Simulation summary

With r2SCAN+U+rVV10 shifted to the HSE06 gap, we obtain for CoC4O4·4H2O (C2/c) a photon energy hν at the 1 per micron onset of direct absorption of 3.51 eV, a calculated absorption threshold measured from the band-gap energy of 0.10 eV, a photon energy hν at the 10 per micron onset of direct absorption of 4.22 eV, a 589 nm absorption coefficient due to k-conserving transitions of 0.00 per μm and a η_max of an ideal 0.5 μm thick solar cell (direct transitions only) of 1.0 %. With r2SCAN shifted to the HSE06 gap, we obtain for CsHS2O6F2 (C2/c) a photon energy hν at the 1 per micron onset of direct absorption of 8.93 eV, a calculated absorption threshold measured from the band-gap energy of 1.13 eV, a photon energy hν at the 10 per micron onset of direct absorption of 9.96 eV, a 589 nm absorption coefficient due to k-conserving transitions of 0.00 per μm and a η_max of an ideal 0.5 μm thick solar cell (direct transitions only) of 0.0 %. Calculations on C4H4BrN2NaO3 (C2/c) with r2SCAN+rVV10 shifted to the HSE06 gap yield a photon energy hν at the 1 per micron onset of direct absorption of 4.51 eV, a calculated absorption threshold measured from the band-gap energy of 0.04 eV, a photon energy hν at the 10 per micron onset of direct absorption of 6.03 eV, a 589 nm absorption coefficient due to k-conserving transitions of 0.00 per μm and a η_max of an ideal 0.5 μm thick solar cell (direct transitions only) of 0.0 %. With r2SCAN+rVV10 shifted to the HSE06 gap, we obtain for C6H13InO3 (P1) a photon energy hν at the 1 per micron onset of direct absorption of 5.30 eV, a calculated absorption threshold measured from the band-gap energy of 0.06 eV, a photon energy hν at the 10 per micron onset of direct absorption of 6.05 eV, a 589 nm absorption coefficient due to k-conserving transitions of 0.00 per μm and a η_max of an ideal 0.5 μm thick solar cell (direct transitions only) of 0.0 %. Calculations on NaTlCu2F8 (I422) with r2SCAN shifted to the HSE06 gap yield a photon energy hν at the 1 per micron onset of direct absorption of 4.45 eV, a calculated absorption threshold measured from the band-gap energy of 0.14 eV, a photon energy hν at the 10 per micron onset of direct absorption of 4.74 eV, a 589 nm absorption coefficient due to k-conserving transitions of 0.00 per μm and a η_max of an ideal 0.5 μm thick solar cell (direct transitions only) of 0.0 %. Calculations on Cu2MgF8 (P21/c) with r2SCAN shifted to the HSE06 gap yield a photon energy hν at the 1 per micron onset of direct absorption of 3.57 eV, a calculated absorption threshold measured from the band-gap energy of 0.17 eV, a photon energy hν at the 10 per micron onset of direct absorption of 4.65 eV, a 589 nm absorption coefficient due to k-conserving transitions of 0.00 per μm and a η_max of an ideal 0.5 μm thick solar cell (direct transitions only) of 1.0 %. With r2SCAN+rVV10 shifted to the HSE06 gap, we obtain for MgCd3Cl8 (R-3m) a photon energy hν at the 1 per micron onset of direct absorption of 5.35 eV, a calculated absorption threshold measured from the band-gap energy of 0.25 eV, a photon energy hν at the 10 per micron onset of direct absorption of 6.05 eV, a 589 nm absorption coefficient due to k-conserving transitions of 0.00 per μm and a η_max of an ideal 0.5 μm thick solar cell (direct transitions only) of 0.0 %. Calculations on Rb2PbCl4 (Pbam) with r2SCAN shifted to the HSE06 gap + SOC yield a photon energy hν at the 1 per micron onset of direct absorption of 4.10 eV, a calculated absorption threshold measured from the band-gap energy of 0.40 eV, a photon energy hν at the 10 per micron onset of direct absorption of 4.38 eV, a 589 nm absorption coefficient due to k-conserving transitions of 0.00 per μm and a η_max of an ideal 0.5 μm thick solar cell (direct transitions only) of 0.0 %. Calculations on Sr2YAlS5 (Cmc2_1) with r2SCAN shifted to the HSE06 gap yield a photon energy hν at the 1 per micron onset of direct absorption of 3.68 eV, a calculated absorption threshold measured from the band-gap energy of 0.57 eV, a photon energy hν at the 10 per micron onset of direct absorption of 4.22 eV, a 589 nm absorption coefficient due to k-conserving transitions of 0.00 per μm and a η_max of an ideal 0.5 μm thick solar cell (direct transitions only) of 0.8 %. With r2SCAN+U shifted to the HSE06 gap, we obtain for Bi3FeO6 (Cmc2_1) a photon energy hν at the 1 per micron onset of direct absorption of 3.47 eV, a calculated absorption threshold measured from the band-gap energy of 0.41 eV, a photon energy hν at the 10 per micron onset of direct absorption of 3.84 eV, a 589 nm absorption coefficient due to k-conserving transitions of 0.00 per μm and a η_max of an ideal 0.5 μm thick solar cell (direct transitions only) of 1.1 %. Calculations on AlP2O6F (C2/c) with r2SCAN shifted to the HSE06 gap yield a photon energy hν at the 1 per micron onset of direct absorption of 8.73 eV, a calculated absorption threshold measured from the band-gap energy of 0.97 eV, a photon energy hν at the 10 per micron onset of direct absorption of 9.69 eV, a 589 nm absorption coefficient due to k-conserving transitions of 0.00 per μm and a η_max of an ideal 0.5 μm thick solar cell (direct transitions only) of 0.0 %. With r2SCAN+U+rVV10 shifted to the HSE06 gap, we obtain for Cr2O5 (Cmcm) a photon energy hν at the 1 per micron onset of direct absorption of 3.18 eV, a calculated absorption threshold measured from the band-gap energy of 0.13 eV, a photon energy hν at the 10 per micron onset of direct absorption of 3.22 eV, a 589 nm absorption coefficient due to k-conserving transitions of 0.00 per μm and a η_max of an ideal 0.5 μm thick solar cell (direct transitions only) of 2.8 %.